fragmentation of surface-bound Ni(CH2CHCH2)2 into Ni(CH2CHCH2) and CH2CHCH2 adsorbates on Si-terminated NiSi2(111) after preadsorption of 15.6 × 10¹⁴ Ni atoms/cm², 1.15 nm² cell; rev-vdW-DF2 (remark: an earlier saddle may be higher); Ni-C bond length in the transition state (breaking bond) 2.80 angstrom; magnitude of the imaginary vibrational wavenumber at the saddle point, slab kept rigid 30 cm⁻¹; q_Bader(ads) at the TS -0.33 e; ZPE correction to Ea,fwd -0.01 eV